First-principles data

## galena (PbS) in Fm-3m
r²SCAN+rVV10 results
electrons' distance to the next band at their edge: 1.58 eV
holes' least distance to the next band, among the states near their edge: 1.82 eV
hole mass in the lightest direction: 0.16 mₑ
hole mass in the heaviest direction: 0.16 mₑ
distance from the holes' edge to the other spin's: 0.00 eV
holes' distance to the next band at their edge: 1.92 eV
experiment: hole mass 0.1 m_e (halite, density-of-states)

## CrNdSe$_{3}$ in Pnma
DFT (r2SCAN) results
electrons' distance to the next band at their edge: 0.54 eV
holes' least distance to the next band, among the states near their edge: 0.00 eV
hole mass in the lightest direction: 0.28 mₑ
hole mass in the heaviest direction: 2.38 mₑ
distance from the holes' edge to the other spin's: 0.00 eV
holes' distance to the next band at their edge: 0.24 eV

## Sr2AlSbO6 in Fm-3m
DFT (r2SCAN) results
electrons' distance to the next band at their edge: 2.94 eV
holes' least distance to the next band, among the states near their edge: 0.00 eV
hole mass in the lightest direction: 1.71 mₑ
hole mass in the heaviest direction: 1.71 mₑ
distance from the holes' edge to the other spin's: 0.00 eV
holes' distance to the next band at their edge: 0.00 eV

## Al$_{2}$AgNaO$_{4}$ in P2$_{1}$
r²SCAN+rVV10 results
electrons' distance to the next band at their edge: 3.94 eV
holes' least distance to the next band, among the states near their edge: 0.00 eV
hole mass in the lightest direction: 3.04 mₑ
hole mass in the heaviest direction: 9.68 mₑ
distance from the holes' edge to the other spin's: 0.00 eV
holes' distance to the next band at their edge: 0.14 eV

## Cd2Hf2(CN2)3N2 in R-3m
DFT (r2SCAN) results
electrons' distance to the next band at their edge: 0.65 eV
holes' least distance to the next band, among the states near their edge: 0.18 eV
hole mass in the lightest direction: 2.98 mₑ
hole mass in the heaviest direction: 14.05 mₑ
distance from the holes' edge to the other spin's: 0.00 eV
holes' distance to the next band at their edge: 0.25 eV

## scandium orthoaluminate in P6$_{3}$/mmc
DFT (r2SCAN) results
electrons' distance to the next band at their edge: 0.35 eV
holes' least distance to the next band, among the states near their edge: 0.42 eV
hole mass in the lightest direction: 1.02 mₑ
hole mass in the heaviest direction: 1.33 mₑ
distance from the holes' edge to the other spin's: 0.00 eV
holes' distance to the next band at their edge: 0.72 eV

## TiPbSr$_{2}$O$_{6}$ in P2$_{1}$/c
DFT (r2SCAN) results
electrons' distance to the next band at their edge: 0.84 eV
holes' least distance to the next band, among the states near their edge: 0.04 eV
hole mass in the lightest direction: 1.03 mₑ
distance from the holes' edge to the other spin's: 0.00 eV
holes' distance to the next band at their edge: 0.07 eV

## CdZnInOF5 in Pc
r²SCAN+rVV10 results
electrons' distance to the next band at their edge: 2.35 eV
holes' least distance to the next band, among the states near their edge: 0.00 eV
hole mass in the lightest direction: 7.81 mₑ
hole mass in the heaviest direction: 47.81 mₑ
distance from the holes' edge to the other spin's: 0.00 eV
holes' distance to the next band at their edge: 0.03 eV

## AlGaO$_{3}$ in R3c
DFT (r2SCAN) results
electrons' distance to the next band at their edge: 3.14 eV
holes' least distance to the next band, among the states near their edge: 0.00 eV
hole mass in the lightest direction: 1.86 mₑ
hole mass in the heaviest direction: 2.62 mₑ
distance from the holes' edge to the other spin's: 0.00 eV
holes' distance to the next band at their edge: 0.21 eV

## ordered Mg$_{0.5}$Zn$_{0.5}$SiAs$_{2}$ in I$\bar{4}$
DFT (r2SCAN) results
electrons' distance to the next band at their edge: 0.12 eV
holes' least distance to the next band, among the states near their edge: 0.10 eV
hole mass in the lightest direction: 0.30 mₑ
hole mass in the heaviest direction: 0.49 mₑ
distance from the holes' edge to the other spin's: 0.00 eV
holes' distance to the next band at their edge: 0.18 eV

## zinc monoxide in P4/nmm
r²SCAN+rVV10 results
electrons' distance to the next band at their edge: 3.60 eV
holes' least distance to the next band, among the states near their edge: 0.92 eV
hole mass in the lightest direction: 0.34 mₑ
hole mass in the heaviest direction: 2.84 mₑ
distance from the holes' edge to the other spin's: 0.00 eV
holes' distance to the next band at their edge: 1.14 eV
experiment: ZnO (wurtzite, P63mc): hole mass 0.59 m_e (single value)

## ZnAg$_{2}$SiO$_{4}$ in C222$_{1}$
DFT (r2SCAN) results
electrons' distance to the next band at their edge: 3.23 eV
holes' least distance to the next band, among the states near their edge: 0.00 eV
hole mass in the lightest direction: 2.18 mₑ
hole mass in the heaviest direction: 7.18 mₑ
distance from the holes' edge to the other spin's: 0.00 eV
holes' distance to the next band at their edge: 0.02 eV

## Al$_{2}$Ca$_{3}$Ge$_{3}$O$_{12}$ in I4$_{1}$/acd
DFT (r2SCAN) results
electrons' distance to the next band at their edge: 1.38 eV
holes' least distance to the next band, among the states near their edge: 0.00 eV
hole mass in the lightest direction: 2.08 mₑ
hole mass in the heaviest direction: 9.23 mₑ
distance from the holes' edge to the other spin's: 0.00 eV
holes' distance to the next band at their edge: 0.00 eV

## AlInAgOF$_{5}$ in Imma
r²SCAN+rVV10 results
electrons' distance to the next band at their edge: 3.44 eV
holes' least distance to the next band, among the states near their edge: 0.25 eV
hole mass in the lightest direction: 1.41 mₑ
hole mass in the heaviest direction: 9.50 mₑ
distance from the holes' edge to the other spin's: 0.00 eV
holes' distance to the next band at their edge: 0.30 eV

## NH$_{4}$AlGeO$_{4}$ in I$\bar{4}$
DFT (r2SCAN) results
electrons' distance to the next band at their edge: 4.12 eV
holes' least distance to the next band, among the states near their edge: 0.00 eV
hole mass in the lightest direction: 3.65 mₑ
hole mass in the heaviest direction: 4.55 mₑ
distance from the holes' edge to the other spin's: 0.00 eV
holes' distance to the next band at their edge: 0.00 eV

## fluorite-type barium dibromide
DFT (r2SCAN) results
electrons' distance to the next band at their edge: 0.37 eV
holes' least distance to the next band, among the states near their edge: 0.17 eV
hole mass in the lightest direction: 1.06 mₑ
hole mass in the heaviest direction: 1.06 mₑ
distance from the holes' edge to the other spin's: 0.00 eV
holes' distance to the next band at their edge: 0.35 eV